Relaxed structures from a DFT study of interstitial Cu at the Zn core of the 30° Shockley partial in ZnSe (F-43m)

They can include metastable forms and reference structures, such as a clean host or a free molecule. Learned potentials proposed many of the starting structures, and made any amorphous part.

The defect in the dipole's cell (CuSe288Zn288, charge -3), relaxed in r2SCAN:
577
Lattice="21.4935 -19.6491 0.9503 20.2659 19.6491 -1.1305 0 0 16.0278" pbc="T T T"
Zn 27.228 10.279 -0.521
Se 27.228 12.71 -0.478
Se 15.69 6.102 -0.388
Se 22.659 6.129 -0.373
Zn 18.004 6.92 -0.358
Zn 24.963 6.963 -0.439
Se 17.989 9.377 -0.378
Se 24.932 9.414 -0.437
Zn 13.331 10.183 -0.439
Zn 20.303 10.206 -0.378
Se 13.359 12.644 -0.421
Zn 22.629 13.499 -0.379
Se 20.315 12.659 -0.343
Zn 15.679 13.467 -0.345
Se 22.668 15.948 -0.303
Zn 18.063 16.76 -0.242
Zn 13.691 0.388 -0.045
Se 16.161 -3.698 0.14
Zn 25.434 -2.858 0.081
Se 30.224 -3.587 0.176
Se 13.916 -6.975 0.336
Zn 30.197 -6.058 0.294
Zn 11.544 -2.865 0.29
Zn 9.288 -6.146 0.55
Se 9.27 -3.727 0.62
Zn 32.599 -2.864 0.621
Zn 30.791 0.634 0.555
Se 37.234 -3.727 0.701
Zn 4.721 -2.845 0.758
Se 39.701 -0.429 0.838
Se 4.811 -0.395 0.864
Zn 37.397 0.393 0.909
Zn 9.388 0.283 1.048
Zn 2.545 0.433 0.968
Se 32.941 -0.482 1.072
Se 37.569 2.853 1.095
Zn 5.117 3.684 1.197
Zn 33.022 3.738 1.234
Se 33.059 6.187 1.289
Se 9.812 2.765 1.36
Se 30.744 2.99 1.442
Zn 7.516 6.911 1.39
Zn 28.4 7.051 1.431
Se 12.162 6.044 1.523
Se 28.393 9.483 1.466
Zn 26.079 13.52 1.542
Zn 12.17 3.539 1.577
Zn 26.189 3.688 1.576
Se 19.185 6.116 1.65
Se 26.125 6.149 1.555
Zn 14.479 6.879 1.601
Zn 21.494 6.938 1.632
Se 14.495 9.349 1.57
Se 21.464 9.392 1.622
Zn 16.811 10.179 1.622
Zn 23.775 10.224 1.576
Se 23.771 12.671 1.615
Se 16.952 2.844 1.706
Se 23.893 2.858 1.696
Zn 19.255 3.66 1.72
Se 16.841 12.639 1.654
Zn 19.157 13.476 1.666
Se 19.215 15.931 1.748
Zn 21.534 16.778 1.715
Se 28.789 -0.357 1.793
Zn 24.058 0.404 1.846
Se 21.765 -0.422 1.893
Zn 17.146 0.393 1.893
Se 14.875 -0.431 1.959
Se 24.25 -16.761 2.12
Se 19.625 -3.688 2.082
Se 26.649 -3.659 2.103
Zn 14.973 -2.875 2.132
Zn 21.932 -2.87 2.058
Zn 28.971 -2.772 2.116
Zn 19.611 -15.957 2.157
Se 19.695 -13.499 2.222
Se 26.658 -13.497 2.222
Zn 22.014 -12.673 2.195
Se 22.041 -10.215 2.21
Zn 24.364 -9.396 2.218
Se 17.381 -6.955 2.229
Se 24.36 -6.938 2.175
Zn 19.687 -6.136 2.172
Zn 26.686 -6.114 2.211
Zn 15.096 -12.667 2.309
Se 29.018 -10.256 2.303
Se 15.099 -10.222 2.339
Zn 17.404 -9.401 2.254
Se 31.352 -6.948 2.323
Zn 12.746 -6.142 2.34
Se 12.702 -3.72 2.286
Zn 31.337 -9.42 2.384
Zn 10.455 -9.395 2.491
Se 10.442 -6.964 2.536
Zn 33.692 -6.185 2.535
Se 33.748 -3.739 2.635
Zn 8.132 -2.82 2.635
Se 5.825 -3.699 2.745
Zn 36.073 -2.899 2.714
Zn 40.861 0.414 2.844
Se 36.29 -0.447 2.93
Zn 6.016 0.376 2.873
Se 8.226 -0.458 2.98
Se 1.389 -0.411 2.962
Zn 33.993 0.395 3.078
Zn 36.431 3.689 3.11
Se 6.26 2.849 3.2
Se 34.14 2.86 3.227
Zn 29.527 3.872 3.322
Zn 31.9 7 3.302
Zn 8.66 3.514 3.378
Se 8.668 6.038 3.398
Se 29.56 6.289 3.428
Zn 10.985 6.884 3.504
Se 11.001 9.367 3.452
Zn 27.233 10.266 3.486
Se 27.23 12.699 3.529
Se 13.428 2.797 3.62
Se 27.317 2.894 3.6
Se 15.686 6.097 3.614
Se 22.662 6.129 3.636
Zn 17.999 6.917 3.645
Zn 24.969 6.956 3.566
Se 17.986 9.376 3.628
Se 24.935 9.408 3.57
Zn 13.329 10.167 3.567
Zn 20.3 10.206 3.627
Se 13.364 12.627 3.587
Zn 22.627 13.499 3.628
Zn 27.535 0.441 3.701
Se 20.439 2.853 3.734
Zn 15.726 3.633 3.684
Zn 22.741 3.675 3.698
Se 20.312 12.66 3.664
Zn 15.683 13.456 3.66
Se 22.666 15.949 3.707
Zn 18.07 16.755 3.763
Se 11.44 -0.514 3.857
Se 18.315 -0.422 3.915
Se 25.234 -0.409 3.855
Zn 20.602 0.402 3.883
Zn 13.648 0.323 3.965
Zn 23.093 -15.947 4.126
Se 16.152 -3.692 4.144
Se 23.121 -3.679 4.074
Zn 18.444 -2.87 4.075
Zn 25.444 -2.855 4.08
Se 20.764 -16.777 4.151
Se 23.168 -13.486 4.195
Zn 18.545 -12.678 4.233
Zn 25.501 -12.674 4.219
Se 25.529 -10.21 4.227
Zn 20.877 -9.402 4.213
Se 20.862 -6.949 4.178
Se 27.869 -6.932 4.231
Zn 16.208 -6.134 4.232
Zn 23.179 -6.131 4.169
Se 30.214 -3.608 4.184
Se 16.237 -13.505 4.303
Se 18.564 -10.224 4.253
Zn 13.932 -9.403 4.349
Zn 27.862 -9.399 4.286
Se 13.911 -6.967 4.338
Zn 30.196 -6.076 4.301
Zn 11.562 -2.848 4.328
Se 11.622 -10.207 4.478
Zn 9.284 -6.134 4.559
Se 9.269 -3.721 4.618
Zn 32.567 -2.849 4.617
Se 37.243 -3.738 4.703
Zn 4.719 -2.845 4.769
Se 39.729 -0.434 4.848
Se 4.807 -0.395 4.885
Zn 37.44 0.387 4.927
Se 32.707 -0.425 4.989
Zn 2.54 0.431 4.979
Se 37.578 2.854 5.101
Zn 5.103 3.688 5.189
Zn 32.995 3.743 5.21
Se 30.645 3.06 5.329
Se 33.048 6.185 5.3
Se 9.893 2.768 5.433
Zn 7.509 6.924 5.366
Se 12.181 6.086 5.529
Zn 28.404 7.033 5.457
Se 28.395 9.469 5.478
Zn 26.086 13.525 5.544
Zn 12.202 3.607 5.576
Zn 26.197 3.694 5.623
Se 26.125 6.15 5.57
Zn 14.501 6.895 5.608
Zn 21.491 6.941 5.637
Se 14.502 9.36 5.58
Se 21.465 9.395 5.627
Zn 16.818 10.185 5.63
Zn 23.775 10.228 5.579
Se 23.776 12.676 5.62
Se 16.945 2.846 5.708
Se 23.9 2.859 5.71
Zn 19.249 3.663 5.722
Se 19.182 6.119 5.655
Se 16.842 12.643 5.665
Zn 19.158 13.476 5.675
Zn 21.531 16.778 5.724
Se 28.588 -0.442 5.757
Zn 10.27 0.28 5.764
Zn 24.071 0.407 5.845
Se 19.212 15.931 5.759
Se 21.773 -0.419 5.896
Zn 17.141 0.396 5.904
Se 14.874 -0.434 5.976
Se 24.241 -16.761 6.127
Se 19.626 -3.687 6.086
Se 26.629 -3.683 6.116
Zn 21.933 -2.868 6.062
Zn 28.961 -2.853 6.133
Zn 19.625 -15.954 6.166
Se 19.696 -13.498 6.23
Se 26.653 -13.494 6.223
Zn 22.017 -12.674 6.204
Se 22.039 -10.217 6.218
Zn 24.362 -9.403 6.227
Se 17.381 -6.955 6.232
Se 24.352 -6.947 6.183
Zn 19.687 -6.135 6.177
Zn 26.678 -6.136 6.222
Zn 14.98 -2.874 6.151
Zn 30.719 0.605 6.17
Zn 15.087 -12.664 6.306
Se 15.095 -10.221 6.343
Se 29.016 -10.247 6.301
Zn 17.402 -9.401 6.259
Se 31.356 -6.952 6.33
Se 12.713 -3.735 6.305
Zn 31.34 -9.426 6.39
Zn 12.748 -6.158 6.355
Zn 10.454 -9.401 6.496
Se 10.442 -6.971 6.539
Zn 33.695 -6.182 6.531
Se 33.755 -3.73 6.613
Zn 8.162 -2.854 6.653
Zn 36.09 -2.907 6.713
Se 5.84 -3.689 6.751
Se 36.27 -0.452 6.901
Se 8.212 -0.433 6.907
Zn 5.98 0.45 6.88
Zn 40.863 0.414 6.863
Se 1.387 -0.412 6.974
Zn 33.932 0.287 7.014
Zn 36.509 3.73 7.119
Se 34.149 2.823 7.228
Se 6.271 2.891 7.196
Zn 31.891 7.004 7.316
Cu 31.778 2.33 7.437
Zn 8.669 3.629 7.364
Se 8.662 6.107 7.391
Zn 29.582 3.837 7.475
Se 29.565 6.261 7.453
Zn 10.998 6.894 7.518
Se 11.006 9.375 7.463
Zn 27.232 10.272 7.49
Se 27.23 12.704 7.535
Se 13.44 2.827 7.626
Se 27.349 2.857 7.619
Se 15.69 6.103 7.625
Se 22.659 6.132 7.64
Zn 24.962 6.967 7.574
Se 17.988 9.377 7.636
Se 24.933 9.415 7.576
Zn 13.331 10.178 7.575
Zn 20.302 10.205 7.635
Se 13.359 12.639 7.595
Zn 22.629 13.498 7.635
Se 20.43 2.853 7.736
Zn 15.748 3.643 7.698
Zn 22.729 3.678 7.702
Zn 18.003 6.92 7.656
Se 20.314 12.659 7.671
Zn 15.68 13.461 7.671
Se 22.668 15.948 7.712
Zn 27.494 0.378 7.784
Zn 18.064 16.758 7.773
Se 11.448 -0.465 7.935
Se 18.317 -0.424 7.918
Se 25.198 -0.422 7.879
Zn 20.6 0.403 7.883
Zn 13.691 0.388 7.969
Zn 23.096 -15.945 8.137
Se 23.113 -3.684 8.082
Zn 18.449 -2.871 8.082
Zn 25.434 -2.866 8.096
Se 20.767 -16.776 8.163
Se 23.171 -13.486 8.204
Zn 18.549 -12.673 8.241
Zn 25.506 -12.677 8.229
Se 25.531 -10.213 8.236
Zn 20.876 -9.402 8.221
Se 20.859 -6.95 8.185
Se 27.872 -6.938 8.241
Zn 16.211 -6.139 8.239
Zn 23.176 -6.135 8.178
Se 16.159 -3.698 8.154
Se 30.233 -3.611 8.196
Se 16.228 -13.485 8.311
Se 18.561 -10.222 8.26
Zn 27.866 -9.41 8.299
Se 13.915 -6.975 8.349
Zn 30.199 -6.085 8.31
Zn 11.544 -2.866 8.303
Zn 13.933 -9.41 8.359
Se 11.619 -10.207 8.487
Zn 9.288 -6.148 8.562
Se 9.27 -3.728 8.634
Zn 32.617 -2.933 8.645
Se 37.235 -3.732 8.718
Zn 30.772 0.547 8.67
Zn 4.721 -2.845 8.772
Se 4.812 -0.396 8.878
Se 39.701 -0.429 8.853
Zn 37.397 0.382 8.924
Zn 2.546 0.433 8.983
Se 32.946 -0.546 9.101
Zn 9.389 0.282 9.062
Se 37.566 2.848 9.115
Zn 5.117 3.684 9.211
Zn 33.015 3.774 9.33
Se 33.054 6.202 9.308
Se 9.812 2.764 9.374
Zn 7.516 6.909 9.404
Se 12.162 6.043 9.538
Zn 28.397 7.046 9.461
Se 28.393 9.479 9.482
Se 30.69 3.035 9.552
Zn 12.17 3.538 9.592
Zn 26.183 3.7 9.602
Se 26.121 6.155 9.571
Zn 14.479 6.878 9.616
Zn 21.494 6.938 9.647
Se 14.494 9.348 9.586
Se 21.464 9.392 9.636
Zn 16.811 10.179 9.638
Zn 23.775 10.224 9.59
Se 23.771 12.671 9.629
Zn 26.08 13.518 9.554
Se 16.953 2.844 9.72
Se 23.89 2.862 9.709
Zn 19.256 3.661 9.735
Se 19.185 6.117 9.664
Se 16.841 12.638 9.67
Zn 19.157 13.475 9.68
Zn 21.534 16.777 9.729
Se 28.772 -0.374 9.766
Se 19.214 15.93 9.763
Se 21.748 -0.424 9.903
Zn 17.145 0.393 9.909
Zn 24.032 0.41 9.86
Se 14.875 -0.431 9.974
Se 24.25 -16.761 10.134
Se 19.623 -3.688 10.096
Se 26.653 -3.656 10.119
Zn 14.972 -2.875 10.146
Zn 21.929 -2.871 10.073
Zn 28.985 -2.807 10.139
Zn 19.617 -15.957 10.174
Se 19.693 -13.5 10.237
Se 26.657 -13.498 10.236
Zn 22.014 -12.673 10.21
Se 22.041 -10.215 10.224
Zn 24.365 -9.396 10.233
Se 17.38 -6.955 10.243
Se 24.361 -6.937 10.189
Zn 19.686 -6.136 10.186
Zn 26.688 -6.116 10.228
Zn 15.097 -12.659 10.341
Se 29.017 -10.258 10.317
Zn 17.404 -9.4 10.271
Se 31.354 -6.956 10.341
Se 12.701 -3.721 10.3
Se 15.097 -10.218 10.355
Zn 31.337 -9.428 10.4
Zn 12.746 -6.143 10.354
Zn 10.454 -9.395 10.507
Se 10.442 -6.965 10.55
Zn 33.696 -6.201 10.559
Zn 8.132 -2.82 10.648
Se 33.753 -3.757 10.672
Zn 36.075 -2.905 10.731
Se 5.826 -3.7 10.758
Se 36.285 -0.448 10.941
Zn 6.017 0.376 10.887
Zn 40.861 0.413 10.86
Se 8.226 -0.459 10.994
Se 1.389 -0.412 10.976
Zn 33.987 0.385 11.117
Zn 36.433 3.689 11.138
Se 6.26 2.849 11.214
Se 34.143 2.856 11.262
Zn 31.898 7.007 11.337
Zn 8.66 3.514 11.392
Se 8.668 6.038 11.412
Se 29.557 6.299 11.462
Zn 10.985 6.884 11.519
Se 11.001 9.366 11.469
Zn 27.232 10.268 11.502
Se 27.23 12.7 11.542
Se 13.429 2.797 11.634
Se 27.307 2.895 11.619
Zn 29.521 3.888 11.558
Se 15.686 6.096 11.628
Zn 24.968 6.957 11.589
Se 17.987 9.376 11.642
Se 24.934 9.408 11.585
Zn 13.33 10.164 11.585
Zn 20.3 10.205 11.642
Se 13.366 12.623 11.612
Zn 22.627 13.499 11.642
Zn 27.517 0.447 11.714
Se 20.439 2.852 11.749
Zn 15.726 3.632 11.698
Zn 22.741 3.675 11.717
Se 22.662 6.129 11.651
Zn 17.999 6.917 11.66
Se 20.313 12.66 11.678
Zn 15.683 13.459 11.677
Se 22.666 15.949 11.721
Se 25.217 -0.409 11.848
Zn 18.068 16.755 11.779
Se 11.44 -0.514 11.872
Se 18.315 -0.422 11.931
Zn 20.602 0.401 11.904
Zn 13.649 0.323 11.981
Zn 23.093 -15.947 12.14
Se 23.12 -3.679 12.087
Zn 18.444 -2.87 12.09
Zn 25.443 -2.852 12.1
Se 20.764 -16.777 12.167
Se 23.168 -13.486 12.209
Zn 25.501 -12.674 12.233
Se 25.529 -10.21 12.241
Zn 20.877 -9.402 12.228
Se 20.861 -6.949 12.192
Se 27.871 -6.931 12.247
Zn 16.208 -6.133 12.248
Zn 23.178 -6.131 12.184
Se 16.151 -3.691 12.159
Se 30.221 -3.606 12.201
Se 16.237 -13.505 12.324
Zn 18.546 -12.678 12.251
Se 18.563 -10.225 12.268
Zn 27.862 -9.399 12.301
Zn 30.199 -6.074 12.317
Zn 11.562 -2.847 12.343
Zn 13.932 -9.401 12.369
Se 13.911 -6.965 12.353
Se 11.621 -10.202 12.495
Zn 9.284 -6.133 12.574
Se 9.269 -3.721 12.632
Zn 32.573 -2.815 12.646
Se 37.242 -3.736 12.723
Zn 4.719 -2.845 12.782
Se 4.807 -0.395 12.899
Se 39.727 -0.435 12.861
Zn 37.439 0.396 12.94
Se 32.695 -0.394 13.015
Zn 2.54 0.431 12.993
Se 37.58 2.856 13.121
Zn 5.104 3.689 13.203
Zn 32.998 3.732 13.281
Se 33.05 6.183 13.317
Se 9.894 2.769 13.447
Se 30.704 3.005 13.428
Zn 7.51 6.926 13.38
Se 12.181 6.086 13.544
Zn 28.402 7.046 13.492
Se 28.392 9.479 13.497
Zn 12.203 3.607 13.59
Se 26.126 6.145 13.587
Zn 14.501 6.894 13.623
Se 14.504 9.358 13.596
Se 21.465 9.394 13.641
Zn 16.819 10.186 13.645
Zn 23.775 10.228 13.595
Se 23.776 12.677 13.634
Zn 26.085 13.526 13.557
Se 28.552 -0.448 13.718
Se 16.946 2.845 13.723
Se 23.899 2.855 13.727
Zn 19.25 3.662 13.737
Zn 26.196 3.683 13.66
Se 19.182 6.118 13.669
Zn 21.492 6.94 13.653
Se 16.844 12.643 13.68
Zn 19.159 13.477 13.689
Zn 21.531 16.778 13.738
Zn 10.271 0.281 13.778
Se 19.213 15.931 13.773
Se 21.783 -0.419 13.911
Zn 17.144 0.396 13.922
Zn 24.087 0.402 13.867
Se 14.876 -0.433 13.992
Se 24.242 -16.761 14.14
Se 19.627 -3.687 14.099
Se 26.622 -3.689 14.129
Zn 21.934 -2.868 14.077
Zn 28.947 -2.831 14.135
Zn 19.62 -15.955 14.183
Se 19.697 -13.499 14.245
Se 26.654 -13.493 14.237
Zn 22.015 -12.675 14.218
Se 22.038 -10.219 14.232
Zn 24.361 -9.405 14.241
Se 17.381 -6.956 14.247
Se 24.349 -6.95 14.197
Zn 19.687 -6.135 14.192
Zn 26.674 -6.137 14.238
Zn 14.981 -2.874 14.165
Zn 15.089 -12.669 14.339
Se 29.017 -10.245 14.315
Zn 17.402 -9.402 14.276
Se 31.355 -6.944 14.347
Se 12.713 -3.734 14.319
Zn 30.699 0.638 14.253
Se 15.096 -10.223 14.36
Zn 31.34 -9.419 14.406
Zn 12.749 -6.156 14.37
Zn 10.454 -9.398 14.515
Zn 33.692 -6.166 14.548
Se 10.442 -6.968 14.554
Se 33.749 -3.714 14.636
Zn 8.162 -2.854 14.667
Zn 36.082 -2.892 14.729
Se 5.84 -3.688 14.765
Se 8.212 -0.432 14.92
Se 36.267 -0.44 14.913
Zn 40.861 0.415 14.876
Zn 5.98 0.451 14.894
Se 1.385 -0.412 14.987
Zn 33.935 0.339 15.025
Zn 36.409 3.673 15.133
Se 34.122 2.831 15.246
Se 6.271 2.892 15.21
Zn 31.889 7 15.335
Zn 8.669 3.63 15.378
Se 8.663 6.108 15.405
Zn 29.643 3.801 15.474
Se 29.568 6.246 15.466
Zn 10.998 6.897 15.532
Se 11.006 9.379 15.477
Se 13.44 2.828 15.64
Se 27.371 2.855 15.634
Zn 15.748 3.642 15.713
Zn 22.73 3.674 15.719
Zn 27.555 0.371 15.798
Se 20.431 2.851 15.752
Se 11.448 -0.464 15.949
Se 18.324 -0.424 15.934
Se 25.227 -0.416 15.896
Zn 20.611 0.401 15.9
Se 23.113 -3.683 16.096
Zn 18.451 -2.871 16.096
Se 20.768 -16.776 16.177
Zn 23.095 -15.945 16.151
Se 23.172 -13.485 16.218
Zn 25.507 -12.676 16.243
Se 25.532 -10.212 16.25
Zn 20.873 -9.404 16.235
Se 20.858 -6.952 16.199
Zn 23.175 -6.134 16.192
Se 16.232 -13.515 16.325
Zn 18.538 -12.683 16.255
Se 18.56 -10.228 16.274
Zn 27.868 -9.405 16.313
Se 27.875 -6.934 16.255
Zn 16.211 -6.139 16.254
Zn 13.933 -9.41 16.374
Se 11.62 -10.207 16.502
